compound; space group; system; functional; remark; result
corundum (Al₂O₃); -; Ca_Al-Ge_Al complex, charge +2, spin 1, about C1 symmetry, nucleus: Al with 6 O at 1.80 to 2.19 Å, 2.19 Å from the atom with the most spin; PBEsol on HSE06 geometries; -; "quadrupole coupling eQVzz/h of ²⁷Al -6.79 MHz; net spin on the atom (in its Voronoi cell) -0.002 electrons"
wurtzite AlN; P6₃mc, no. 186; B_Al-S_N complex, charge 0, spin 1/2, about Cs symmetry, nucleus: Al with 4 N at 1.87 to 1.93 Å, 3.09 Å from the atom with the most spin, mean of 2 alike; HSE06; "this charge is never the stable one; the sign means little, as η is near 1"; "quadrupole coupling eQVzz/h of ²⁷Al 1.61 MHz; field-gradient asymmetry η 0.94"
HfO₄Zr; Pc, no. 7; Al_Zr-C_O complex, polar orthorhombic phase, Hf and Zr in alternate (001) planes, charge 0, spin 1/2, on the O site with 1 Hf and 2 Zr at a mean 2.11 Å, about C1 symmetry, nucleus: Al with 3 O at 1.77 to 1.85 Å and 1 C at 1.94 Å, part of the defect, 1.94 Å from the atom with the most spin; DD-PBE0 on HSE06 geometries; -; "quadrupole coupling eQVzz/h of ²⁷Al -18.9 MHz; net spin on the atom (in its Voronoi cell) 0.013 electrons"